When monoclinic AgInW₂O₈ (silver indium tungsten oxide) (space group C2/c, No. 15) is calculated with r2SCAN with spin–orbit coupling, the VB spin splitting is 0.00 meV, the spin-splitting parameter α of the valence band is 0.00 eV Å, the conduction band spin-splitting energy is 0.00 meV and the spin-splitting strength α in the conduction band is 0.00 eV Å.

When orthorhombic Ca₂CsBr₅ (space group Immm, No. 71) is calculated with r2SCAN with spin–orbit coupling, the VB spin splitting is 0.00 meV, the spin-splitting parameter α of the valence band is 0.00 eV Å, the conduction band spin-splitting energy is 0.00 meV and the spin-splitting strength α in the conduction band is 0.00 eV Å.

We ran r2SCAN with spin–orbit coupling on triclinic C₉H₁₀N₂O₅ (space group P1̄, No. 2) and found that its VB spin splitting is 0.00 meV, its spin-splitting parameter α of the valence band is 0.00 eV Å, its conduction band spin-splitting energy is 0.00 meV and its spin-splitting strength α in the conduction band is 0.00 eV Å.

When TlCaVO4 (space group P21/m) is calculated with r2SCAN with spin–orbit coupling, the VB spin splitting is 0.00 meV, the spin-splitting parameter α of the valence band is 0.00 eV Å, the conduction band spin-splitting energy is 0.00 meV and the spin-splitting strength α in the conduction band is 0.00 eV Å.

We ran r2SCAN with spin–orbit coupling on tetragonal ScAgTl₂Cl₆ (space group I4/m, No. 87) and found that its VB spin splitting is 0.00 meV, its spin-splitting parameter α of the valence band is 0.00 eV Å, its conduction band spin-splitting energy is 0.00 meV and its spin-splitting strength α in the conduction band is 0.00 eV Å.

We ran r2SCAN with spin–orbit coupling on monoclinic NaRbTe₅ (space group Cm, No. 8) and found that its VB spin splitting is 5 meV, its spin-splitting parameter α of the valence band is 0.34 eV Å, its conduction band spin-splitting energy is 38 meV and its spin-splitting strength α in the conduction band is 0.35 eV Å.

When BaHfSi2O7 (space group C2) is calculated with r2SCAN with spin–orbit coupling, the VB spin splitting is 19 meV, the conduction band spin-splitting energy is 42 meV and the spin-splitting strength α in the conduction band is 0.25 eV Å.

When monoclinic HgAg₂Li₂F₆ (space group C2/m, No. 12) is calculated with r2SCAN with spin–orbit coupling, the VB spin splitting is 0.00 meV, the spin-splitting parameter α of the valence band is 0.00 eV Å, the conduction band spin-splitting energy is 0.00 meV and the spin-splitting strength α in the conduction band is 0.00 eV Å.

When triclinic C₁₇H₁₄Cu₂I₂NP (space group P1̄, No. 2) is calculated with r2SCAN with spin–orbit coupling, the VB spin splitting is 0.00 meV, the spin-splitting parameter α of the valence band is 0.00 eV Å, the conduction band spin-splitting energy is 0.00 meV and the spin-splitting strength α in the conduction band is 0.00 eV Å.

When monoclinic C₂₃H₁₄N₂ (space group P2₁, No. 4) is calculated with r2SCAN with spin–orbit coupling, the VB spin splitting is 0.00 meV and the conduction band spin-splitting energy is 0.00 meV.

We ran r2SCAN with spin–orbit coupling on rhombohedral LuNaPo₂ (space group R3̄m, No. 166) and found that its VB spin splitting is 0.00 meV, its spin-splitting parameter α of the valence band is 0.00 eV Å, its conduction band spin-splitting energy is 0.00 meV and its spin-splitting strength α in the conduction band is 0.00 eV Å.

When monoclinic ZrBa₂S₄ (space group P2₁/m, No. 11) is calculated with r2SCAN with spin–orbit coupling, the VB spin splitting is 0.00 meV, the spin-splitting parameter α of the valence band is 0.00 eV Å, the conduction band spin-splitting energy is 0.00 meV and the spin-splitting strength α in the conduction band is 0.00 eV Å.

When monoclinic BaAt₂·2H₂O (space group C2/c, No. 15) is calculated with r2SCAN with spin–orbit coupling, the VB spin splitting is 0.00 meV, the spin-splitting parameter α of the valence band is 0.00 eV Å, the conduction band spin-splitting energy is 0.00 meV and the spin-splitting strength α in the conduction band is 0.00 eV Å.

We ran r2SCAN with spin–orbit coupling on monoclinic Ti₂ZrCaO₇ (space group C2, No. 5) and found that its VB spin splitting is 0.00 meV and its conduction band spin-splitting energy is 23 meV.

We ran r2SCAN with spin–orbit coupling on orthorhombic MoCa₃N₄ (space group Pmn2₁, No. 31) and found that its VB spin splitting is 4 meV and its conduction band spin-splitting energy is 0.00 meV.

When tetragonal AuRb₅Br₄ (space group I4/mmm, No. 139) is calculated with r2SCAN with spin–orbit coupling, the VB spin splitting is 0.00 meV, the spin-splitting parameter α of the valence band is 0.00 eV Å, the conduction band spin-splitting energy is 0.00 meV and the spin-splitting strength α in the conduction band is 0.00 eV Å.

When tetragonal ZnCdTl₂F₆ (space group P4/mmm, No. 123) is calculated with r2SCAN with spin–orbit coupling, the VB spin splitting is 0.00 meV, the spin-splitting parameter α of the valence band is 0.00 eV Å, the conduction band spin-splitting energy is 0.00 meV and the spin-splitting strength α in the conduction band is 0.00 eV Å.

When tetragonal InAgSiS₄ (space group I4̄, No. 82) is calculated with r2SCAN with spin–orbit coupling, the VB spin splitting is 0.00 meV and the conduction band spin-splitting energy is 0.00 meV.

We ran r2SCAN with spin–orbit coupling on monoclinic C₁₁H₇ClFN₃O (space group Cc, No. 9) and found that its VB spin splitting is 0.00 meV and its conduction band spin-splitting energy is 0.00 meV.

We ran r2SCAN with spin–orbit coupling on rhombohedral Ta₂Ba₃O₈ (space group R3̄m, No. 166) and found that its VB spin splitting is 0.00 meV, its spin-splitting parameter α of the valence band is 0.00 eV Å, its conduction band spin-splitting energy is 0.00 meV and its spin-splitting strength α in the conduction band is 0.00 eV Å.

When Cs2LiVO4 (space group Cmc21) is calculated with r2SCAN with spin–orbit coupling, the VB spin splitting is 3 meV and the conduction band spin-splitting energy is 0.00 meV.

We ran r2SCAN with spin–orbit coupling on triclinic C₁₇H₁₅BrO₂S (space group P1̄, No. 2) and found that its VB spin splitting is 0.00 meV, its spin-splitting parameter α of the valence band is 0.00 eV Å, its conduction band spin-splitting energy is 0.00 meV and its spin-splitting strength α in the conduction band is 0.00 eV Å.

When orthorhombic GaBa₃As₃ (space group Pnma, No. 62) is calculated with r2SCAN with spin–orbit coupling, the VB spin splitting is 0.00 meV, the spin-splitting parameter α of the valence band is 0.00 eV Å, the conduction band spin-splitting energy is 0.00 meV and the spin-splitting strength α in the conduction band is 0.00 eV Å.

We ran r2SCAN with spin–orbit coupling on orthorhombic BiLa₃O₇ (space group Cmcm, No. 63) and found that its VB spin splitting is 0.00 meV, its spin-splitting parameter α of the valence band is 0.00 eV Å, its conduction band spin-splitting energy is 0.00 meV and its spin-splitting strength α in the conduction band is 0.00 eV Å.

When monoclinic GaBe₂NaF₈ (space group C2/m, No. 12) is calculated with r2SCAN with spin–orbit coupling, the VB spin splitting is 0.00 meV, the spin-splitting parameter α of the valence band is 0.00 eV Å, the conduction band spin-splitting energy is 0.00 meV and the spin-splitting strength α in the conduction band is 0.00 eV Å.

We ran r2SCAN with spin–orbit coupling on monoclinic Al₂CaSiO₆ (space group P2₁/c, No. 14) and found that its VB spin splitting is 0.00 meV, its spin-splitting parameter α of the valence band is 0.00 eV Å, its conduction band spin-splitting energy is 0.00 meV and its spin-splitting strength α in the conduction band is 0.00 eV Å.

We ran r2SCAN with spin–orbit coupling on ScAlSe3 (space group Pnma) and found that its VB spin splitting is 0.00 meV, its spin-splitting parameter α of the valence band is 0.00 eV Å, its conduction band spin-splitting energy is 0.00 meV and its spin-splitting strength α in the conduction band is 0.00 eV Å.

When rhombohedral ScLi₃Se₃ (space group R3̄, No. 148) is calculated with r2SCAN with spin–orbit coupling, the VB spin splitting is 0.00 meV, the spin-splitting parameter α of the valence band is 0.00 eV Å, the conduction band spin-splitting energy is 0.00 meV and the spin-splitting strength α in the conduction band is 0.00 eV Å.

When trigonal Ta₄Ca₅O₁₅ (space group P3̄c1, No. 165) is calculated with r2SCAN with spin–orbit coupling, the VB spin splitting is 0.00 meV, the spin-splitting parameter α of the valence band is 0.00 eV Å, the conduction band spin-splitting energy is 0.00 meV and the spin-splitting strength α in the conduction band is 0.00 eV Å.

When trigonal BiBaLiCl₆ (space group P312, No. 149) is calculated with r2SCAN with spin–orbit coupling, the VB spin splitting is 11 meV and the conduction band spin-splitting energy is 270 meV.

When monoclinic GaAg₂NaF₆ (space group P2₁/c, No. 14) is calculated with r2SCAN with spin–orbit coupling, the VB spin splitting is 0.00 meV, the spin-splitting parameter α of the valence band is 0.00 eV Å, the conduction band spin-splitting energy is 0.00 meV and the spin-splitting strength α in the conduction band is 0.00 eV Å.

We ran r2SCAN with spin–orbit coupling on triclinic Hf₂ON₂ (space group P1, No. 1) and found that its VB spin splitting is 0.00 meV, its spin-splitting parameter α of the valence band is 0.11 eV Å, its conduction band spin-splitting energy is 0.00 meV and its spin-splitting strength α in the conduction band is 0.05 eV Å.